DFT results

[MACE-MPA-0 (machine-learned potential)] Ta8NbV5 [Pm], -2% uniaxial strain along [100]: strain-induced change in total energy = 2.185 meV atom⁻¹, uniaxial tensile stress (negative in compression) = -2.109 GPa
[MACE-MPA-0 (machine-learned potential)] LaLi3Al2 [P6/mmm, No. 191], +0.5% uniaxial strain along [11-20]: strain-induced change in total energy = -0.027 meV atom⁻¹, uniaxial tensile stress (negative in compression) = -0.078 GPa